- gaseous CoMe(CO)2, name: dicarbonyl(methyl)cobalt: binary-encounter-Bethe (BEB) theory on G0W0 levels//ωB97X-D3(BJ) (remark: not checked against measurements) peak total electron-impact ionization cross section 13.4 Å², electron energy at the peak of the ionization cross section 92 eV
- gaseous [InF3]2, name: indium trifluoride dimer: binary-encounter-Bethe (BEB) theory on G0W0 levels//ωB97X-D3(BJ) (remark: this method missed its lab check) peak total electron-impact ionization cross section 14.3 Å²
- gaseous YH(tBu)2, name: bis(tert-butyl)hydridoyttrium: binary-encounter-Bethe (BEB) theory on Hartree-Fock orbitals with an ωB97M-V threshold (remark: not checked against measurements) peak total electron-impact ionization cross section 27.0 Å², electron energy at the peak of the ionization cross section 71 eV
- gaseous IrCl(CO)2, name: dicarbonylchloroiridium: binary-encounter-Bethe (BEB) theory on G0W0 levels//ωB97X-D3(BJ) (remark: not checked against measurements) peak total electron-impact ionization cross section 15.2 Å², electron energy at the peak of the ionization cross section 80 eV
- gaseous TiHF3, name: trifluorohydridotitanium: binary-encounter-Bethe (BEB) theory on G0W0 levels//ωB97X-D3(BJ) (remark: not checked against measurements) peak total electron-impact ionization cross section 7.09 Å², electron energy at the peak of the ionization cross section 110 eV
- gaseous Ir(SiH3)(CO)2, name: dicarbonyl(silyl)iridium: binary-encounter-Bethe (BEB) theory on G0W0 levels//ωB97X-D3(BJ) (remark: not checked against measurements) peak total electron-impact ionization cross section 17.8 Å², electron energy at the peak of the ionization cross section 74 eV
- gaseous SnMe(OH), name: hydroxo(methyl)tin: binary-encounter-Bethe (BEB) theory on Hartree-Fock orbitals with an ωB97M-V threshold (remark: this method missed its lab check) peak total electron-impact ionization cross section 8.91 Å²
- gaseous HCl, name: hydrogen chloride: binary-encounter-Bethe (BEB) theory on G0W0 levels//ωB97X-D3(BJ) (remark: this method missed its lab check) peak total electron-impact ionization cross section 3.86 Å²
- gaseous FeCpH(CO)2, name: dicarbonyl(cyclopentadienyl)hydridoiron: binary-encounter-Bethe (BEB) theory on G0W0 levels//ωB97X-D3(BJ) (remark: not checked against measurements) peak total electron-impact ionization cross section 21.7 Å², electron energy at the peak of the ionization cross section 87 eV
- gaseous HfCp2H2, name: bis(cyclopentadienyl)dihydridohafnium: binary-encounter-Bethe (BEB) theory on G0W0 levels//ωB97X-D3(BJ) (remark: not checked against measurements) peak total electron-impact ionization cross section 29.8 Å², electron energy at the peak of the ionization cross section 69 eV
- gaseous B(CF3), name: (trifluoromethyl)boron: binary-encounter-Bethe (BEB) theory on G0W0 levels//ωB97X-D3(BJ) (remark: this method missed its lab check) peak total electron-impact ionization cross section 6.79 Å²
- gaseous Au(PMe3), name: (trimethylphosphine)gold: binary-encounter-Bethe (BEB) theory on G0W0 levels//ωB97X-D3(BJ) (remark: not checked against measurements) peak total electron-impact ionization cross section 21.5 Å², electron energy at the peak of the ionization cross section 68 eV
- gaseous AlMe2(acac), name: (acetylacetonato)dimethylaluminium: binary-encounter-Bethe (BEB) theory on G0W0 levels//ωB97X-D3(BJ) (remark: this method missed its lab check) peak total electron-impact ionization cross section 24.9 Å²
- gaseous ScCl3, name: scandium trichloride: binary-encounter-Bethe (BEB) theory on G0W0 levels//ωB97X-D3(BJ) (remark: not checked against measurements) peak total electron-impact ionization cross section 13.6 Å², electron energy at the peak of the ionization cross section 69 eV
- gaseous Ta(NH2), name: amidotantalum: binary-encounter-Bethe (BEB) theory on G0W0 levels//ωB97X-D3(BJ) (remark: not checked against measurements) peak total electron-impact ionization cross section 10.5 Å², electron energy at the peak of the ionization cross section 54 eV
- gaseous WOCl4(OH2), name: aquatetrachlorooxotungsten: binary-encounter-Bethe (BEB) theory on G0W0 levels//ωB97X-D3(BJ) (remark: not checked against measurements) peak total electron-impact ionization cross section 22.0 Å², electron energy at the peak of the ionization cross section 74 eV